Ga-Zn-O in the amorphous phase (Ga:Zn at. ratio 1:1), Zn atom (bonded to 4 O; 3.06 Å from the defect) at an O vacancy with one H 2.2 Å away (charge -1; as H on metal; the missing O was bonded to 1 Ga and 3 Zn; the metals nearest to the vacant site are Zn at 1.5 Å, Zn at 1.9 Å, Zn at 2.1 Å, Ga at 2.3 Å and Ga at 3.4 Å) | DFT-r2SCAN (remark: such values missed their lab check; a learned potential made the glass; the structure isn't a minimum in HSE06; metals trap two of the electrons; the sign means little, as η is near 1) | C_Q(⁶⁷Zn) 21.2 MHz | quadrupolar asymmetry parameter ηQ 0.94
a-In–Ga–Zn–O with cation ratio In:Ga:Zn = 2:1:3, Zn atom (bonded to 4 O; 3.26 Å from the defect) at interstitial H (charge +1; as a hydroxyl; nearest metals Zn at 2.4 Å, Ga at 2.4 Å, In at 2.4 Å, Zn at 2.6 Å and In at 2.7 Å) | LAK on r²SCAN geometries (remark: such values missed their lab check; a learned potential made the glass; includes a lasting rearrangement of the glass) | C_Q(⁶⁷Zn) 9.7 MHz
Ga-Zn-O in the amorphous phase (Ga:Zn at. ratio 1:5), Zn atom (bonded to 4 O; 3.63 Å from the defect) at an O vacancy holding two H (charge 0; as two H on metals; the missing O was bonded to 1 Ga and 3 Zn; nearest metals Ga at 1.6 Å, Zn at 2.1 Å, Zn at 2.2 Å, Zn at 3.0 Å and Zn at 3.5 Å) | DFT-r2SCAN (remark: such values missed their lab check; a learned potential made the glass; includes a lasting rearrangement of the glass) | C_Q(⁶⁷Zn) 25.1 MHz | quadrupolar asymmetry parameter ηQ 0.23
amorphous In-Ga-Zn oxide (In:Ga:Zn = 1:3:6), Zn atom (bonded to 4 O; 2.62 Å from the defect) at interstitial H (charge -1; as a hydroxyl; nearest metals Zn at 2.6 Å, Zn at 2.6 Å, Zn at 2.6 Å, Ga at 2.6 Å and Zn at 2.8 Å) | DFT-r2SCAN (remark: such values missed their lab check; a learned potential made the glass; it may ionize in a larger cell; metals trap two of the electrons, and in HSE06 such forms are almost never as stable as charge +1; includes a lasting rearrangement of the glass) | C_Q(⁶⁷Zn) -19.1 MHz | quadrupolar asymmetry parameter ηQ 0.72